Computed values

Task: estimate the scalar-relativistic ωB97M-V result for an isolated system of one neutral strontium atom and one neutral cesium atom (lowest state identified, atoms colliding head-on, vs. initial relative kinetic energy) (remark: not checked against measurements).
Answer: distance of closest approach (at 1 eV) 3.249 Å, distance of closest approach (at 3 eV) 2.559 Å, distance of closest approach (at 10 eV) 2.067 Å, distance of closest approach (at 30 eV) 1.683 Å, distance of closest approach (at 100 eV) 1.299 Å and distance of closest approach (at 300 eV) 0.979 Å

Q: What does CCSD(T)//ωB97X-D3(BJ) give for gaseous GeH(SiH3) (name: hydrido(silyl)germanium)?
A: The vertical ionization energy is 8.85 eV.

Q: What does optB88-vdW//rev-vdW-DF2 give for Cu(111) with adsorbed CH3C(N)CHO (remark: the same calculation in rev-vdW-DF2 missed its lab check)?
A: The formation energy (against CH4(g), NH3(g), H2O(g) and H2(g)) is 4.00 eV.

Task: estimate the r2SCAN result for Sn in place of Ga with additional H near the interface of amorphous SiO2 atop amorphous InGaZnO4 in model 2 (6.3 Å into the a-InGaZnO4 from interface 1) (remark: one site in one model; binding against interstitial H probably comes from the glass's unlike sites, not an attraction; not checked against measurements).
Answer: binding energy (positive if bound) relative to interstitial H 5.0 Å into the amorphous InGaZnO4 (Fermi level at mid-gap of amorphous InGaZnO4) 0.52 eV

Task: estimate the ωB97M-V//ωB97X-D3(BJ) result for the gas-phase dissociative electron attachment e⁻ + Mo(NMe2)3 → Mo(NMe2)2 + NMe2⁻ (remark: not checked against measurements).
Answer: thermochemical threshold energy at 0 K 2.67 eV

Task: estimate the harmonic transition-state theory on r2SCAN+rVV10//rev-vdW-DF2 result for the reaction Al(C2H5)F2* → Al(C2H5)F* + F* on Al-terminated Al3Ti(110) (remark: the same calculation in rev-vdW-DF2 missed its lab check on barriers).
Answer: log10 of the forward rate constant in s⁻¹ (200 °C) 6.1, log10 of the forward rate constant in s⁻¹ (300 °C) 7.3, log10 of the forward rate constant in s⁻¹ (400 °C) 8.2, log10 of the backward rate constant in s⁻¹ (300 °C, per site at unit coverages) 11.2 and log10 of the reaction probability per collision from the gas (300 °C) 0.0

Q: What does r2SCAN+rVV10 with HSE06 band edges give for Cl_Sb in InSb (optimal growth conditions for doping, Cl at -2.02 eV and Sb at -0.41 eV on a chemical-potential scale where the pure elements are 0) (remark: an unsure finite-size correction; not checked against measurements)?
A: The formation energy with Fermi level at valence band top (charge +2) is 0.71 eV and the formation energy with Fermi level in mid gap is 1.07 eV.

Task: estimate the PBEsol result for tetragonal (P42/nmc) ZrO2 with La on 12.5% of the cation sites and compensating vacancies on 3.12% of the O sites, with the dopants filling adjacent cation planes in turn, normal to the polar phase's b axis (stress-free, Zr28La4O62 cell) (remark: the same calculation in r2SCAN+rVV10 missed its lab check; the tetragonal cell is distorted, and is tetragonal only on average).
Answer: mean static permittivity (at fixed strain) 29.8, lowest principal static permittivity (at fixed strain) 25.4, middle principal static permittivity (at fixed strain) 30.3 and highest principal static permittivity (at fixed strain) 33.6

Q: What does B2GP-PLYP-D3(BJ)//ωB97X-D3(BJ) give for the gas-phase dissociation Sb(vinyl) → Sb + C2H3 (remark: not checked against measurements)?
A: The bond dissociation energy at 0 K is 2.47 eV.

Task: estimate the LAK result for B1 LaSe (r2SCAN-optimized geometry) (remark: without dispersion, so weakly bound layers or chains may lie too far apart).
Answer: product ρλ of resistivity and mean free path (constant mean free path) 12.3 ×10⁻¹⁶ Ω m²

Q: What does rev-vdW-DF2//r2SCAN+rVV10 give for the reaction hexyne → C6H10* (in which its C bonds to the surface's O; hexyne = 3-hexyne) on hydroxylated m-ZrO2(-111) with 4.5 bridging OH/nm² (surface cell area 1.33 nm²) (remark: r2SCAN+rVV10 missed its lab check on barriers)?
A: The activation barrier (from the adsorbed state) is 1.23 eV and the transition-state energy (relative to the separated reactants) is 0.56 eV.

Task: estimate the PBEsol + Boltzmann transport with a constant relaxation time result for tetragonal La2RhIn8 (P4/mmm, no. 123) (r2SCAN-optimized geometry) (remark: the same calculation in r2SCAN missed its lab check on Hall coefficients for a constant mean free path; so anisotropic that a polycrystal's value can lie far from the mean).
Answer: ordinary weak-field Hall coefficient at 295 K (negative if electron-like) (field along a) -1.99 ×10⁻¹⁰ m³/C, ordinary weak-field Hall coefficient at 295 K (negative if electron-like) (field along c) -4.70 ×10⁻¹⁰ m³/C and ordinary weak-field Hall coefficient at 295 K (negative if electron-like) (averaged over directions) -2.89 ×10⁻¹⁰ m³/C